DFT results

| Crystal | Symmetry | System | Method | Remark | Formation energy [eV per atom] | measured |
|---|---|---|---|---|---|---|
| GaInAsBi | P3m1 | - | MACE-MPA-0 (machine-learned potential) | - | -0.11 | - |
| Y2Sc2AlN5 | R-3m | - | DFT (PBEsol) | - | -1.75 | - |
| BaTiN2 | P-6m2 | - | DFT (PBEsol) | doubtful: it relaxed to a cell whose proportions differ from the given one's by over 8% | 0.06 | - |
| Li2HgGeO4 | C2221 | - | MS2 | doubtful: it includes the strain energy of another functional's geometry | -1.53 | - |
| hexagonal GeSb4Te7 | - | - | PET-MAD-S 1.6 (machine-learned potential) | doubtful: it includes the strain energy of another functional's geometry | -0.12 | formation enthalpy = -135.32 kJ/mol (layered tetradymite-like, 298 K, silver-saturated, extrapolated from 455-505 K, EMF of galvanic cells) |
| NiCu2Al6 | P-3m1 | - | rVV10 | doubtful: it includes the strain energy of another functional's geometry | -0.27 | - |
| Y3ScO6 | P3m1 | - | DFT (PBE) | - | -3.57 | - |
| Ge3C | P63mc | - | DFT (LDA) | - | 0.57 | - |
| 2H-SiGe | - | - | rVV10 | doubtful: it includes the strain energy of another functional's geometry | 0.05 | - |
| CdV2O5 | Pmmn | - | PBE+U | - | -2.21 | - |
| Fe2CoPt | Cmcm | - | DFT (PBE) | doubtful: it includes the strain energy of another functional's geometry | -0.06 | - |
| AlNbO4 | I-4m2 | - | DFT (PBE) | doubtful: it includes the strain energy of another functional's geometry | -2.75 | - |
| PtCu | Pm-3m | - | PW91 | - | -0.11 | - |
| In3Ga2AlSb6 | P3m1 | P3m1 order with 12% unlike pairs | DFT (r2SCAN) | doubtful: it includes the strain energy of another functional's geometry | -0.22 | - |
| BiYO2Te | I4mm | - | DFT (PBE) | - | -1.92 | - |
| Co9Pd | Amm2 | - | PET-OMat-S (machine-learned potential) | - | 0.02 | - |